First-principles data

[rev-vdW-DF2] Co(CH3NC(CH3)NCH2) adsorbed on Co/Si-terminated CoSi(100) precovered with 6.8 SiCl per nm², slab area 1.17 × 10⁻¹⁴ cm² per cell (remark: the layer has a lower arrangement that the search missed): Co–N bond length in the adsorbate = 1.89 Å
[r²SCAN] interstitial Ni in organosilicate glass (SiCOH) with a CH3/Si ratio of 2/3, for q = +2, averaged over cells with only the lowest-energy site of each counted (remark: this method missed its lab check; the glass is a bond-switching model): separation of the nickel atom from its closest neighbor = 2.02 Å
[r2SCAN-D4//PBE0-D3(BJ)] gas-phase reaction TiEt → Ti + Et (remark: a ground state's spin is unsure): bond dissociation enthalpy, ΔH_298 = 237.7 kJ mol⁻¹
[r²SCAN] amorphous InGaZnO4, O atom (bonded to 1 Ga and 2 Zn; 2.86 Å from the defect) at an O vacancy holding two H (charge +2; as one H on metal and a hydroxyl; the missing O was bonded to 3 In and 1 Zn; nearest metals Zn at 1.7 Å, In at 2.2 Å, In at 2.3 Å, In at 2.5 Å and Zn at 3.0 Å) (remark: such values missed their lab check; a learned potential made the glass): C_Q (e²qQ/h) of ¹⁷O = 3.44 MHz, electric field gradient asymmetry parameter = 0.18
[r²SCAN] 3C-SiC in F-43m, Ge migration by the interstitial mechanism, path: the lowest for long-range travel, charge +4 (remark: not checked against measurements): lowest principal value of the elastic dipole difference, saddle point minus orientation-averaged ground state (positive = expansive) = -3.9 eV, ΔP_2 (ΔP_1 ≤ ΔP_2 ≤ ΔP_3), principal values of the saddle-point elastic dipole minus the orientation-averaged ground-state dipole, positive = expansive = 6.3 eV, max. principal value of the migration dipole tensor, transition state minus orientational average of the ground state (> 0 for expansion) = 12.7 eV
[PBE0-D3(BJ) on r2SCAN+rVV10 geometries] amorphous SiO2, one CO2 molecule, at one cell's lowest site, centred 2.8 Å from the nearest atom of the undisturbed glass, closest contact C to O 2.84 Å (remark: not checked against measurements; a learned potential made the glass): incorporation energy relative to the isolated gas species (negative if bound) = -0.39 eV
[HSE06 (relaxed in HSE06) + transition-state theory with r2SCAN prefactors] V_O defect in amorphous In-Ga-Zn oxide, In/Ga/Zn = 2/1/1, 171-atom supercell, sample 2 (remark: a learned potential made the glass; not checked against measurements; corrected for the glass's own relaxation): log10(D [cm²/s]) (q = +2, T = 100 °C) = -16.0, log10(D [cm²/s]) (q = +2, T = 200 °C) = -13.1, log10(D [cm²/s]) (q = +2, T = 300 °C) = -11.2, log10(D [cm²/s]) (q = +2, T = 400 °C) = -9.9
[rev-vdW-DF2] one P atom filling a single Ni vacancy 0.5 Å beneath the Ni/Si-terminated (111) facet of NiSi, b < a < c setting, P relaxes off-site: P z-coordinate relative to the top atoms of the clean slab (positive towards vacuum) = 0.99 Å, distance of P from the ideal lattice position = 1.91 Å, distance from the phosphorus atom to its nearest silicon neighbor = 2.26 Å, atoms-in-molecules (AIM) charge of phosphorus = -1.06 e, maximum relaxation distance of any host atom = 0.56 Å